Task: estimate the LDA result for Hf$_{3}$S$_{4}$Te$_{2}$ (P3m1, No. 156) (remark: doubtful: it includes the strain energy of another functional's geometry).
Answer: formation energy per atom -1.38 eV atom⁻¹

Task: estimate the SCAN result for ordered Ta$_{0.5}$Nb$_{0.5}$N (Pmma, No. 51).
Answer: formation energy per atom -1.19 eV atom⁻¹

Task: estimate the MACE-MPA-0 (machine-learned potential) result for Al$_{5}$Rh$_{3}$Ru$_{2}$ (P4/mmm, No. 123).
Answer: formation energy per atom -0.96 eV atom⁻¹

Q: What does r2SCAN give for Cs$_{5}$HBr$_{4}$ (C2/m, No. 12)?
A: The formation energy per atom is -1.73 eV atom⁻¹.

Q: What does r2SCAN give for Cu$_{2}$Y$_{2}$Te (P$\bar{6}$m2, No. 187)?
A: The formation energy per atom is -0.80 eV atom⁻¹.

Task: estimate the PBEsol result for Sn$_{3}$As$_{2}$SeS$_{5}$ (P1, No. 1).
Answer: formation energy per atom -0.27 eV atom⁻¹

Task: estimate the LDA result for GaIn$_{3}$P$_{3}$Sb (Pmm2, No. 25).
Answer: formation energy per atom -0.18 eV atom⁻¹

Task: estimate the BEEF-vdW result for Ga$_{3}$CdCa (I$\bar{4}$m2, No. 119).
Answer: formation energy per atom -0.30 eV atom⁻¹

Q: What does HSE06 give for PtPdLa$_{2}$ (Amm2, No. 38) (remark: doubtful: it includes the strain energy of another functional's geometry)?
A: The formation energy per atom is -1.13 eV atom⁻¹.

Q: What does PET-OMat-S (machine-learned potential) give for AgCeGe (P6$_{3}$mc, No. 186)?
A: The formation energy per atom is -0.51 eV atom⁻¹.

Task: estimate the HSE06 result for Ga$_{2}$CuAu$_{4}$Y (P4/mmm, No. 123) (remark: doubtful: it includes the strain energy of another functional's geometry).
Answer: formation energy per atom -0.37 eV atom⁻¹

Task: estimate the MS0 result for PdAu2Zn2 (R-3m).
Answer: formation energy per atom -0.34 eV atom⁻¹

Task: estimate the r2SCAN+SOC result for Bi$_{4}$ZrHf$_{3}$Y$_{4}$ (C2/m, No. 12) (remark: doubtful: it includes the strain energy of another functional's geometry).
Answer: formation energy per atom -0.57 eV atom⁻¹

Task: estimate the r2SCAN result for Zn$_{2}$CdMgBa$_{2}$Se$_{6}$ (C2/m, No. 12).
Answer: formation energy per atom -1.41 eV atom⁻¹

Q: What does r2SCAN+D4 give for Ba3SiO (Imma) (remark: doubtful: it includes the strain energy of another functional's geometry)?
A: The formation energy per atom is -1.43 eV atom⁻¹.

Task: estimate the PET-OMAD-S (machine-learned potential) result for CrB-type ZrSi.
Answer: formation energy per atom -1.03 eV atom⁻¹
In the lab, ZrSi (phase not stated) shows a formation enthalpy of -148 kJ/mol.